Calculated properties

MgCdZnO3 (space group R3m, No. 160) / SevenNet-l3i5+D3(BJ) (machine-learned potential) / stiffness matrix element C44 22.33 GPa / νH 0.388 / vL (polycrystal) 5.464 km s⁻¹ / polycrystalline shear wave velocity 2.337 km s⁻¹ / θD from elastic constants 330.4 K
In3GaAs3Sb (space group R3m, No. 160) / PBEsol / stiffness matrix element C44 24.00 GPa / νH 0.285 / HV (empirical estimate) 4.130 GPa / vL (polycrystal) 4.037 km s⁻¹ / polycrystalline shear wave velocity 2.213 km s⁻¹ / θD from elastic constants 241.2 K